DFT results

Ge₃N₈Si₃ (Cc, no. 9) by PBE => bulk modulus 188 GPa
CdCrSe₂ (R3m, no. 160) by PBEsol => lattice constant a 4.152 Å, lattice constant c 20.59 Å, density 5.224 g/cm³, mean distance to the nearest neighbour 2.517 Å, shortest distance between two atoms 2.478 Å
BiSbCr2O6 (R3) by PBE+U (remark: doubtful: it includes the strain energy of another functional's geometry) => energy of mixing from BiCrO3 and SbCrO3 in the R32 structure -1.760 meV/atom
HfSTe (P3m1), sheet, 3 layers by PBE+D3(BJ) (remark: doubtful) => work function 4.80 eV